{"formula": "ordered Sn0.125Ge0.875Se", "sg": "#8", "xc": "r²SCAN+rVV10", "shortest bond length from Se to its first coordination sphere [Å]": 2.542, "longest Se–neighbour distance in the first coordination sphere [Å]": 2.769}
{"formula": "ordered CdS0.625Se0.375", "sg": "#6", "xc": "DFT-LDA", "shortest bond length from Se to its first coordination sphere [Å]": 2.586, "longest Se–neighbour distance in the first coordination sphere [Å]": 2.613}
{"formula": "TaSnSe4", "sg": "#10", "xc": "PBE+D3(BJ)", "shortest bond length from Se to its first coordination sphere [Å]": 2.585, "longest Se–neighbour distance in the first coordination sphere [Å]": 2.798}
{"formula": "Bi3SbSeTe5", "sg": "#8", "xc": "PBE+D3(BJ)", "shortest bond length from Se to its first coordination sphere [Å]": 2.767, "longest Se–neighbour distance in the first coordination sphere [Å]": 2.928}
{"formula": "Mo4SSe7", "sg": "Pm", "xc": "rev-vdW-DF2", "shortest bond length from Se to its first coordination sphere [Å]": 2.534, "longest Se–neighbour distance in the first coordination sphere [Å]": 2.548}
{"formula": "Pb3CdSe4", "sg": "C2/m", "xc": "r2SCAN meta-GGA", "shortest bond length from Se to its first coordination sphere [Å]": 2.897, "longest Se–neighbour distance in the first coordination sphere [Å]": 3.184}
{"formula": "PtWSe4", "sg": "#10", "xc": "rev-vdW-DF2", "shortest bond length from Se to its first coordination sphere [Å]": 2.530, "longest Se–neighbour distance in the first coordination sphere [Å]": 2.585}
{"formula": "ordered Cs0.5Rb0.5ScSe2", "sg": "#12", "xc": "DFT (PBE)", "shortest bond length from Se to its first coordination sphere [Å]": 2.755, "longest Se–neighbour distance in the first coordination sphere [Å]": 2.780}
{"formula": "ZnC2Se2", "sg": "#7", "xc": "DFT (PBEsol)", "shortest bond length from Se to its first coordination sphere [Å]": 1.918, "longest Se–neighbour distance in the first coordination sphere [Å]": 2.073}
{"formula": "ordered W0.25Mo0.75S1.5Se0.5", "sg": "#8", "xc": "r²SCAN+D3(BJ)", "shortest bond length from Se to its first coordination sphere [Å]": 2.520, "longest Se–neighbour distance in the first coordination sphere [Å]": 2.527}
{"formula": "LuNbSe6", "sg": "#6", "xc": "PBE+D3(BJ)", "shortest bond length from Se to its first coordination sphere [Å]": 2.406, "longest Se–neighbour distance in the first coordination sphere [Å]": 2.874}
{"formula": "ordered MoS0.25Se1.25Te0.5", "sg": "#6", "xc": "PBE+D3(BJ)", "shortest bond length from Se to its first coordination sphere [Å]": 2.528, "longest Se–neighbour distance in the first coordination sphere [Å]": 2.537}
{"formula": "ordered WS0.75Se1.25", "sg": "#8", "xc": "PBE+D3(BJ)", "shortest bond length from Se to its first coordination sphere [Å]": 2.529, "longest Se–neighbour distance in the first coordination sphere [Å]": 2.537}
{"formula": "HfPtSe2Te2", "sg": "#10", "xc": "r²SCAN+D3(BJ)", "shortest bond length from Se to its first coordination sphere [Å]": 2.568, "longest Se–neighbour distance in the first coordination sphere [Å]": 2.676}
{"formula": "ordered PbSe0.6Te0.4", "sg": "#12", "xc": "DFT (PBEsol)", "shortest bond length from Se to its first coordination sphere [Å]": 3.038, "longest Se–neighbour distance in the first coordination sphere [Å]": 3.101}
{"formula": "ordered W0.25Mo0.75SSe", "sg": "#6", "xc": "PBE+D3(BJ)", "shortest bond length from Se to its first coordination sphere [Å]": 2.522, "longest Se–neighbour distance in the first coordination sphere [Å]": 2.534}